Calculated properties

When the (S_P + V_In) complex in zincblende InP (0 charge state, spin-1, near-Cs symmetry) is calculated with hybrid DFT (HSE06) (remark: the ground state is unsure), the total spin population on the In atoms is 0.07 electrons, the total spin population on the P atoms is 1.92 electrons and the total spin population on the S atoms is 0.01 electrons.